Simulation summary

| compound | symmetry | method | result |
|---|---|---|---|
| Cs2LiCl3 | C2/c | r2SCAN with spin–orbit coupling | spin-orbit-induced spin splitting in the valence band 0.00 meV; k-linear spin-splitting coefficient of the valence band 0.00 eV Å; spin-orbit-induced spin splitting in the conduction band 0.00 meV; conduction-band spin-splitting constant α 0.00 eV Å |
| Zr2TiNi4Sb4 | I-42m | DFT-r2SCAN | K0 119 GPa |
| La6CSe5 | C2/m | r2SCAN+rVV10 | per-atom electron population of the occupied La(5d) states 2.0; per-atom electron population of the occupied La(4f) states 0.2; DOS-weighted average of E − EF over occupied La 4f states -2.41 eV; per-atom electron population of the occupied C(2p) states 3.2; DOS-weighted average of E − EF over occupied C 2p states -1.78 eV; per-atom electron population of the occupied Se(4p) states 4.5 |
| Ti5Nb2Pt | I4/mmm | DFT-r2SCAN | DOS(EF) (with SOC) 1.26 per eV per atom; binding energy per atom relative to free atoms (SOC included) 5.40 eV per atom |